First-principles data

Crystal & Theory & Remark & Result \\
\hline
non-crystalline In$_{0.87}$Ge$_{0.13}$O$_{1.565}$ & r²SCAN+rVV10 & a learned potential made the glass & density 6.538 g/cm³; Young's modulus 104 GPa; mean coordination of the cations 5.44; mean bond length 2.117 Å; formation energy -1.78 eV/atom \\
non-crystalline Si$_{0.62}$B$_{0.31}$Y$_{0.07}$O$_{1.81}$ & r²SCAN with HSE06's shift & a learned potential made the glass & theoretical Tauc gap 6.91 eV; refractive index at 633 nm 1.494 \\